First-principles data

DFT-PBEsol run on Mn2IrRh2PtAlGa (space group I212121) finished: mean bond length at the Ga site for 14-fold coordination = 2.781 Å
DFT-r2SCAN run on Ru3Pd3Al4Ga2 (space group C2/m) finished: mean bond length at the Ga site for 14-fold coordination = 2.791 Å, mean bond length at the Al site for 14-fold coordination = 2.786 Å